With DFT (r2SCAN), we obtain for Zr₃BBi in Cmcm, no. 63 a Zr 4d electron count per atom (filled states) of 3.0, a DOS-weighted average of E − E_F over occupied Zr 4d states of -1.84 eV, a B 2p electron count per atom (filled states) of 2.6, a DOS-weighted average of E − E_F over occupied B 2p states of -2.01 eV, a Bi 6s electron count per atom (filled states) of 1.6 and a DOS-weighted average of E − E_F over occupied Bi 6s states of -11.66 eV.
With r2SCAN+rVV10, we obtain for Ba₆Ge₂Br₃Cl in C2/m, no. 12 a Ba 5p electron count per atom (filled states) of 5.9, a DOS-weighted average of E − E_F over occupied Ba 5p states of -14.17 eV, a Ge 4s electron count per atom (filled states) of 1.7, a DOS-weighted average of E − E_F over occupied Ge 4s states of -6.80 eV, a Ge 4p electron count per atom (filled states) of 4.5 and a DOS-weighted average of E − E_F over occupied Ge 4p states of -0.56 eV.
With DFT (r2SCAN), we obtain for ScIrSn₂ in Cmcm, no. 63 a Sc 3d electron count per atom (filled states) of 1.8, a DOS-weighted average of E − E_F over occupied Sc 3d states of -2.47 eV, an Ir 5d electron count per atom (filled states) of 8.2, a DOS-weighted average of E − E_F over occupied Ir 5d states of -3.41 eV, a Sn 5s electron count per atom (filled states) of 1.3 and a DOS-weighted average of E − E_F over occupied Sn 5s states of -8.62 eV.
With r2SCAN+rVV10, we obtain for AgBiGeTe3 in Imm2 an Ag 4d electron count per atom (filled states) of 9.9, a DOS-weighted average of E − E_F over occupied Ag 4d states of -4.17 eV, a Bi 6s electron count per atom (filled states) of 1.9, a DOS-weighted average of E − E_F over occupied Bi 6s states of -11.26 eV, a Bi 6p electron count per atom (filled states) of 2.6 and a Ge 4s electron count per atom (filled states) of 1.9.
Calculations on Cs₃Mo₂Br₉ in P6₃/mmc, no. 194 with r2SCAN+U+rVV10 yield a Cs 5p electron count per atom (filled states) of 6.0, a DOS-weighted average of E − E_VBM over occupied Cs 5p states of -6.83 eV, a Mo 4d electron count per atom (filled states) of 4.7, a DOS-weighted average of E − E_VBM over occupied Mo 4d states of -2.53 eV, a Br 4p electron count per atom (filled states) of 5.5 and a DOS-weighted average of E − E_VBM over occupied Br 4p states of -1.77 eV.
With DFT (r2SCAN), we obtain for SrAg₆Si₂ in P4/mmm, no. 123 an Ag 4d electron count per atom (filled states) of 9.8, a DOS-weighted average of E − E_F over occupied Ag 4d states of -5.02 eV, a Si 3p electron count per atom (filled states) of 3.5 and a DOS-weighted average of E − E_F over occupied Si 3p states of -3.04 eV.
Calculations on CsTl₂U₃Se₈ in Cm, no. 8 with r2SCAN+rVV10 yield a Cs 5p electron count per atom (filled states) of 6.0, a DOS-weighted average of E − E_F over occupied Cs 5p states of -8.55 eV, a Tl 6s electron count per atom (filled states) of 1.9, a DOS-weighted average of E − E_F over occupied Tl 6s states of -4.89 eV, a Tl 6p electron count per atom (filled states) of 1.0 and a U 6d electron count per atom (filled states) of 2.4.
Calculations on BiSF in P6₃/mmc, no. 194 with DFT (r2SCAN) yield a F 2p electron count per atom (filled states) of 5.6 and a DOS-weighted average of E − E_VBM over occupied F 2p states of -4.32 eV.
With DFT (r2SCAN), we obtain for beryllium sulfide (BeS) in R3m, no. 160 a S 3p electron count per atom (filled states) of 4.5 and a DOS-weighted average of E − E_VBM over occupied S 3p states of -2.75 eV.
With r2SCAN+rVV10, we obtain for C₁₀H₁₂La₂O₁₆ in P2₁/c, no. 14 a C 2p electron count per atom (filled states) of 2.2, a DOS-weighted average of E − E_VBM over occupied C 2p states of -5.65 eV, an O 2p electron count per atom (filled states) of 4.6 and a DOS-weighted average of E − E_VBM over occupied O 2p states of -3.09 eV.
With DFT (r2SCAN), we obtain for La₆Mg₂₃Sb in Fm3̄m, no. 225 a Sb 5p electron count per atom (filled states) of 3.6 and a DOS-weighted average of E − E_F over occupied Sb 5p states of -2.29 eV.
With r2SCAN+rVV10, we obtain for uranyl fluoride (UO₂F₂) in R3̄m, no. 166 a F 2p electron count per atom (filled states) of 5.5 and a DOS-weighted average of E − E_VBM over occupied F 2p states of -3.38 eV.
Calculations on WNi9Sb2 in P4/mmm with DFT (r2SCAN) yield a Sb 5p electron count per atom (filled states) of 3.7 and a DOS-weighted average of E − E_F over occupied Sb 5p states of -5.38 eV.
Calculations on KAgReCl₆ in P3̄1c, no. 163 with r2SCAN+rVV10 yield a K 3p electron count per atom (filled states) of 6.0, a DOS-weighted average of E − E_VBM over occupied K 3p states of -12.53 eV, an Ag 4d electron count per atom (filled states) of 9.9, a DOS-weighted average of E − E_VBM over occupied Ag 4d states of -1.66 eV, a Re 5d electron count per atom (filled states) of 4.9 and a DOS-weighted average of E − E_VBM over occupied Re 5d states of -3.15 eV.
With DFT (r2SCAN), we obtain for Sr₂ThF₈ in I4/mmm, no. 139 a Th 6d electron count per atom (filled states) of 1.1, a DOS-weighted average of E − E_VBM over occupied Th 6d states of -2.14 eV, a Th 5f electron count per atom (filled states) of 0.6, a DOS-weighted average of E − E_VBM over occupied Th 5f states of -1.18 eV, a F 2p electron count per atom (filled states) of 5.6 and a DOS-weighted average of E − E_VBM over occupied F 2p states of -1.12 eV.
With DFT (r2SCAN), we obtain for Y₂Ir₄GaGe₃ in P4̄m2, no. 115 an Y 4d electron count per atom (filled states) of 1.9, a DOS-weighted average of E − E_F over occupied Y 4d states of -2.87 eV, an Ir 5d electron count per atom (filled states) of 8.1, a DOS-weighted average of E − E_F over occupied Ir 5d states of -3.08 eV, a Ga 4s electron count per atom (filled states) of 1.1 and a DOS-weighted average of E − E_F over occupied Ga 4s states of -7.24 eV.
With DFT (r2SCAN), we obtain for Rh₄SnSb₃ in Pm, no. 6 a Rh 4d electron count per atom (filled states) of 8.5, a DOS-weighted average of E − E_F over occupied Rh 4d states of -2.92 eV, a Sn 5s electron count per atom (filled states) of 1.4, a DOS-weighted average of E − E_F over occupied Sn 5s states of -8.01 eV, a Sn 5p electron count per atom (filled states) of 2.5 and a DOS-weighted average of E − E_F over occupied Sn 5p states of -3.72 eV.
Calculations on ScNiZnAl in F4̄3m, no. 216 with DFT (r2SCAN) yield a Sc 3d electron count per atom (filled states) of 2.2, a DOS-weighted average of E − E_F over occupied Sc 3d states of -2.11 eV, a Ni 3d electron count per atom (filled states) of 8.9, a DOS-weighted average of E − E_F over occupied Ni 3d states of -1.79 eV, a Zn 3d electron count per atom (filled states) of 9.9 and a DOS-weighted average of E − E_F over occupied Zn 3d states of -7.80 eV.
Calculations on Ca2Pd5SnGe2 in P4/mbm with DFT (r2SCAN) yield a Ge 4s electron count per atom (filled states) of 1.5, a DOS-weighted average of E − E_F over occupied Ge 4s states of -9.36 eV, a Ge 4p electron count per atom (filled states) of 3.1 and a DOS-weighted average of E − E_F over occupied Ge 4p states of -3.67 eV.
Calculations on CaY3Mg8 in P3m1 with DFT (r2SCAN) yield an Y 4d electron count per atom (filled states) of 2.4 and a DOS-weighted average of E − E_F over occupied Y 4d states of -1.11 eV.
With DFT (r2SCAN), we obtain for Mg3MnRh3 in R-3m a Mn 3d electron count per atom (filled states) of 5.4, a DOS-weighted average of E − E_F over occupied Mn 3d states of -2.97 eV, a Rh 4d electron count per atom (filled states) of 8.9 and a DOS-weighted average of E − E_F over occupied Rh 4d states of -1.99 eV.
With r2SCAN+rVV10, we obtain for KEuSiSe₄ in P2₁/m, no. 11 a Se 4p electron count per atom (filled states) of 4.6 and a DOS-weighted average of E − E_F over occupied Se 4p states of -2.38 eV.
With DFT (r2SCAN), we obtain for KC₃O₄N₅ in P2₁/c, no. 14 a N 2p electron count per atom (filled states) of 2.6 and a DOS-weighted average of E − E_VBM over occupied N 2p states of -5.15 eV.
With DFT (r2SCAN), we obtain for KRhCdH6 in P312 a K 3p electron count per atom (filled states) of 6.0, a DOS-weighted average of E − E_VBM over occupied K 3p states of -13.05 eV, a Rh 4d electron count per atom (filled states) of 8.4, a DOS-weighted average of E − E_VBM over occupied Rh 4d states of -1.64 eV, a Cd 4d electron count per atom (filled states) of 10 and a DOS-weighted average of E − E_VBM over occupied Cd 4d states of -7.35 eV.
Calculations on CuMgIn₄S₈ in R3m, no. 160 with DFT (r2SCAN) yield a Cu 3d electron count per atom (filled states) of 9.6, a DOS-weighted average of E − E_F over occupied Cu 3d states of -2.01 eV, an In 5s electron count per atom (filled states) of 0.9, a DOS-weighted average of E − E_F over occupied In 5s states of -6.30 eV, an In 5p electron count per atom (filled states) of 1.5 and a S 3p electron count per atom (filled states) of 4.8.
Calculations on RhPt₆Au in C2/m, no. 12 with DFT (r2SCAN) yield a Rh 4d electron count per atom (filled states) of 8.1, a DOS-weighted average of E − E_F over occupied Rh 4d states of -2.76 eV, a Pt 5d electron count per atom (filled states) of 8.9, a DOS-weighted average of E − E_F over occupied Pt 5d states of -3.31 eV, an Au 5d electron count per atom (filled states) of 9.6 and a DOS-weighted average of E − E_F over occupied Au 5d states of -4.54 eV.
Calculations on Y₃Pd₂Ag₃ in P6̄2m, no. 189 with DFT (r2SCAN) yield an Y 4d electron count per atom (filled states) of 2.0, a DOS-weighted average of E − E_F over occupied Y 4d states of -2.43 eV, a Pd 4d electron count per atom (filled states) of 9.3, a DOS-weighted average of E − E_F over occupied Pd 4d states of -3.56 eV, an Ag 4d electron count per atom (filled states) of 9.8 and a DOS-weighted average of E − E_F over occupied Ag 4d states of -5.10 eV.
With DFT (r2SCAN), we obtain for HfZrTiAl in I4̄m2, no. 119 a Hf 5d electron count per atom (filled states) of 3.1, a DOS-weighted average of E − E_F over occupied Hf 5d states of -1.60 eV, a Zr 4d electron count per atom (filled states) of 3.2, a DOS-weighted average of E − E_F over occupied Zr 4d states of -1.67 eV, a Ti 3d electron count per atom (filled states) of 2.8 and a DOS-weighted average of E − E_F over occupied Ti 3d states of -1.21 eV.
Calculations on Ba₃InNb₂O₉ in P3̄m1, no. 164 with DFT (r2SCAN) yield a Nb 4d electron count per atom (filled states) of 2.7, a DOS-weighted average of E − E_F over occupied Nb 4d states of -6.11 eV, an O 2p electron count per atom (filled states) of 5.0 and a DOS-weighted average of E − E_F over occupied O 2p states of -5.26 eV.
Calculations on mullite-type YbMn₂O₅ with r2SCAN+U yield an Yb 5d electron count per atom (filled states) of 1.1, a DOS-weighted average of E − E_F over occupied Yb 5d states of -4.07 eV, an Yb 4f electron count per atom (filled states) of 13.2, a DOS-weighted average of E − E_F over occupied Yb 4f states of -2.07 eV, a Mn 3d electron count per atom (filled states) of 4.8 and a DOS-weighted average of E − E_F over occupied Mn 3d states of -4.12 eV.
Calculations on TiFeNi₆ in P4/mmm, no. 123 with DFT (r2SCAN) yield a Ti 3d electron count per atom (filled states) of 3.0, a DOS-weighted average of E − E_F over occupied Ti 3d states of -2.90 eV, a Fe 3d electron count per atom (filled states) of 6.5, a DOS-weighted average of E − E_F over occupied Fe 3d states of -3.90 eV, a Ni 3d electron count per atom (filled states) of 8.8 and a DOS-weighted average of E − E_F over occupied Ni 3d states of -2.28 eV.
Calculations on Ca₅In₄Ga in P4/mmm, no. 123 with DFT (r2SCAN) yield a Ga 4p electron count per atom (filled states) of 2.7 and a DOS-weighted average of E − E_F over occupied Ga 4p states of -1.44 eV.